Computed values

We ran PBEsol on the band of the Si-Si stretch of SiH3 bonded to Si (mixed with the motion of the slab's own bonds; Si-Si stretch of SiH2 bonded to two Si; one mode per cell) at the reacting site before the step Si2H5* → SiH* + SiH4(g) (at two bonded surface atoms (Si-Si2H5 and Si-H)) on otherwise H-covered Si(110) (1.3 nm² cell) and found that its average length of the bonds undergoing the stretching vibration is 2.342 Å.

We ran r2SCAN+rVV10 on the band of the symmetric N-H stretch of hydrogen-bonded NH2 bonded to Si (the lower in wavenumber of 2 such; 2 modes per cell) at the reacting site after the step N-MoF5* + NH3 → N-MoF4(NH2)* + HF (earlier: MoF6 binds at N-H and loses F as HF; one surface proton had also moved) on β-Si3N4(0001) surface terminated with 6.0 NH2 and 6.0 NH per nm² (1.5 nm² surface cell) (remark: the product may have lower forms) and found that its average length of the bonds undergoing the stretching vibration is 1.014 Å, its k∥ (Cartesian, interatomic, along the bond) is 40.7 eV/Å² and its hydrogen-bond length from H to F or N is 2.17 Å.

When the band of the N-C stretch of CH2 bonded to C and N (mixed with the rock of CH3 bonded to C; C-C stretch of CH3 bonded to C; one mode per cell) at the reacting site after the step O-H* + Hf(NEtMe)4 → O-Hf(NEtMe)3* + HNEtMe on amorphous SiO2 with 4.1 OH/nm² (1.5 nm² surface cell) is calculated with rev-vdW-DF2 (remark: one small patch, and a learned potential made the glass; the product may have lower forms), the average length of the bonds undergoing the stretching vibration is 1.468 Å.

When the band of the O-C stretch of CH3 bonded to O (mixed with the rock of CH3 bonded to O; the higher in wavenumber of 2 such; one mode per cell) at the reacting site after the step O-H* + Hf(OMe)4 → O-Hf(OMe)3* + MeOH on OH-terminated α-Al2O3(0001) with 15.3 bridging OH nm⁻² (1.4 nm² surface cell) is calculated with PBEsol (remark: the product may have lower forms), the average length of the bonds undergoing the stretching vibration is 1.388 Å.

When the band of the Ge-H stretch of GeH bonded to three Ge (12 modes per cell) on (110) face of germanium with one hydrogen atom chemisorbed on each outermost atom (1.4 nm² surface cell) is calculated with PBEsol, the average length of the bonds undergoing the stretching vibration is 1.552 Å.